First-principles data

formula, space group, case, method, remark, surface energy σ [J/m2]
Mg4Sr3ON4, C2/m, (10-1)-oriented surface, r²SCAN, -, 0.68
double perovskite CaSr2TeO6, -, (011)-oriented surface, r²SCAN, -, 1.25
intermetallic Ru2TaIn, Fm-3m, (210)-oriented surface, r2SCAN+rVV10, -, 3.05
Nb2Ru2LaSrBa2O12, P42/nnm, (111)-oriented surface, r²SCAN, -, 1.28
ZrTaVCo3Sn2Bi, Cm, "(010) surface, no spin", r²SCAN, -, 2.00
CdCu2SiTeSe3, Cm, (111)-oriented surface, r²SCAN, -, 0.39
intermetallic SrRuSn4, I4/mcm, (105)-oriented surface, r²SCAN, -, 0.74
ScBiSiO5, P21/c, (001)-oriented surface, r²SCAN, -, 0.97
AlSi4C4N, Cmc21, (130)-oriented surface, r²SCAN, -, 2.68
RbScO2, I-42d, (101) surface, r²SCAN, perhaps lowered by a distortion, 0.91
Cu2W4O13, P-1, (001) surface, r²SCAN, -, 0.47
FePdP, P-62m, (21-31) surface, r²SCAN, -, 1.23
intermetallic Sc2TiAl6, I41/amd, (211)-oriented surface, r²SCAN, -, 1.55
zirconium germanide Zr5Ge2, C2/c, (42-1)-oriented surface, r²SCAN, -, 1.76
LaOF, Pnma, (201) surface, r²SCAN, -, 0.86
thortveitite (Sc2Si2O7), C2/m, (110) surface, r²SCAN, -, 1.04
Ta2ReN, R-3m, (10-17) surface, r²SCAN, -, 2.16
PrWN3, R3c, (02-21) surface, r²SCAN, -, 1.52
corundum-type Ta2Mg4O9, -, (10-12)-oriented surface, r²SCAN, -, 1.27
zinc zirconium nitride ZnZr8N4, I4/m, (100)-oriented surface, r²SCAN, -, 1.77
chalcostibite CuSbS2, -, (013)-oriented surface, r2SCAN+rVV10, -, 0.45
intermetallic CePt12, I4/mmm, (110)-oriented surface, GGA-PBEsol, -, 1.58
InP3N6, I-42d, (101)-oriented surface, r²SCAN, -, 1.88
intermetallic OsPd8Au3Sn12, P2/m, (010)-oriented surface, r²SCAN, -, 0.95